a-ZrO₂–crystalline Ta₃NbN₄ interface / r²SCAN (remark: a learned potential made the glass) / work function Φ of the detached electrode: 5.018 eV / unrelaxed work of adhesion: 1.087 J m-2
a-HfO₂–crystalline Al₃Cr interface / r²SCAN (remark: a learned potential made the glass) / work function Φ of the detached electrode: 4.206 eV / unrelaxed work of adhesion: 2.292 J m-2
HfMo on amorphous HfO2 / r²SCAN (remark: a learned potential made the glass) / work function Φ of the detached electrode: 3.584 eV / unrelaxed work of adhesion: 3.697 J m-2
a-HfSiO₄–Ta₃Zr interface / r²SCAN (remark: a learned potential made the glass) / work function Φ of the detached electrode: 3.435 eV / unrelaxed work of adhesion: 2.509 J m-2
largely disordered Mg3Ta on amorphous HfO2 with 2 O/nm² between them / r²SCAN (remark: a learned potential made the glass) / work function Φ of the detached electrode: 3.652 eV / unrelaxed work of adhesion: 2.636 J m-2
a-Al₂O₃–crystalline HfV interface / r²SCAN (remark: a learned potential made the glass) / work function Φ of the detached electrode: 3.812 eV / unrelaxed work of adhesion: 4.318 J m-2
a-Al₂O₃–crystalline MoWC₂ interface, with 2 O/nm² at the interface / r²SCAN (remark: a learned potential made the glass) / work function Φ of the detached electrode: 5.126 eV / unrelaxed work of adhesion: 1.718 J m-2
largely disordered Pd3Lu on amorphous Al2O3 with 7 O/nm² between them / r²SCAN (remark: a learned potential made the glass) / work function Φ of the detached electrode: 3.842 eV
crystalline Sc on amorphous HfO2 / r²SCAN (remark: a learned potential made the glass) / work function Φ of the detached electrode: 3.472 eV / unrelaxed work of adhesion: 4.274 J m-2
a-ZrO₂–crystalline MoV interface, with 2 O/nm² at the interface / r²SCAN (remark: a learned potential made the glass) / work function Φ of the detached electrode: 4.814 eV / unrelaxed work of adhesion: 3.184 J m-2
a-Al₂O₃–crystalline AuW interface, with 4.5 O/nm² at the interface / r²SCAN (remark: a learned potential made the glass) / work function Φ of the detached electrode: 5.627 eV / unrelaxed work of adhesion: 2.008 J m-2
a-Al₂O₃–Ni₃Cd interface / r²SCAN (remark: a learned potential made the glass) / work function Φ of the detached electrode: 4.006 eV / unrelaxed work of adhesion: 0.914 J m-2
a-Al₂O₃–crystalline HfYC₂ interface / r²SCAN (remark: a learned potential made the glass) / work function Φ of the detached electrode: 4.193 eV / unrelaxed work of adhesion: 3.816 J m-2
a-Al₂O₃–largely disordered Ca₃Al interface / r²SCAN (remark: a learned potential made the glass) / work function Φ of the detached electrode: 2.854 eV / unrelaxed work of adhesion: 3.443 J m-2
a-ZrO₂–crystalline Mo₃Pt interface, with 7 O/nm² at the interface / r²SCAN (remark: a learned potential made the glass) / work function Φ of the detached electrode: 5.570 eV / unrelaxed work of adhesion: 2.475 J m-2
a-HfSiO₄–Os₃Cr interface / r²SCAN (remark: a learned potential made the glass) / work function Φ of the detached electrode: 4.562 eV / unrelaxed work of adhesion: 1.536 J m-2
a-ZrO₂–crystalline Hf₃TiC₄ interface, with 4.5 O/nm² at the interface / r²SCAN (remark: a learned potential made the glass) / work function Φ of the detached electrode: 5.001 eV
a-HfSiO₄–largely disordered IrSc interface, with 4.5 O/nm² at the interface / r²SCAN (remark: a learned potential made the glass) / work function Φ of the detached electrode: 3.491 eV
crystalline TaTi on amorphous Al2O3 with 7 O/nm² between them / r²SCAN (remark: a learned potential made the glass) / work function Φ of the detached electrode: 4.194 eV / unrelaxed work of adhesion: 1.954 J m-2
crystalline NbTaC2 on amorphous HfSiO4 with 7 O/nm² between them / r²SCAN (remark: a learned potential made the glass) / work function Φ of the detached electrode: 5.084 eV
a-ZrO₂–largely disordered BeIr interface, with 2 O/nm² at the interface / r²SCAN (remark: a learned potential made the glass) / work function Φ of the detached electrode: 4.814 eV / unrelaxed work of adhesion: 3.449 J m-2
a-ZrO₂–CoRh interface / r²SCAN (remark: a learned potential made the glass) / work function Φ of the detached electrode: 4.724 eV / unrelaxed work of adhesion: 2.119 J m-2
a-ZrO₂–crystalline Cr₃Ag interface / r²SCAN (remark: a learned potential made the glass) / work function Φ of the detached electrode: 4.272 eV / unrelaxed work of adhesion: 2.537 J m-2
a-HfO₂–largely disordered La interface, with 4.5 O/nm² at the interface / r²SCAN (remark: a learned potential made the glass) / work function Φ of the detached electrode: 2.751 eV